Calculated properties

[r2SCAN] LaPdTl (space group P-62m), r2SCAN structure: resistivity–mean free path product for transport along a, constant-λ approximation = 25.6 ×10⁻¹⁶ Ω m², product of bulk resistivity and electron mean free path for current along c, with constant mean free path = 12.4 ×10⁻¹⁶ Ω m², ρλ product (constant mean free path, from the direction-averaged conductivity) = 18.9 ×10⁻¹⁶ Ω m²